rhombohedral Ti₂Si₂MoC₅ (R3m, No. 160), point defect Ga_{Si} (site 2 of 2), 1 out of 8 by GGA-PBEsol -> density of states within about 0.4 eV of the Fermi level 0.327 states/eV per atom
orthorhombic Rh₂B(001) surface (Pnnm, No. 58), 4.7-Å-thick slab by rev-vdW-DF2 (remark: doubtful: it includes the strain energy of another functional's geometry) -> surface energy 2.85 J/m2
Mg2STe (I-42d), (110) surface, 10.7 Å film by MS1 -> surface energy 0.47 J/m2
rhombohedral CaSb (R3m, No. 160), point defect Bi_{Sb} (site 2 of 2), 1 out of 16 by r²SCAN -> lattice constant a 4.890 Å, lattice constant c 19.24 Å, mean distance from the doped site to its 7 nearest neighbours 3.204 Å, change in volume per atom 0.352 %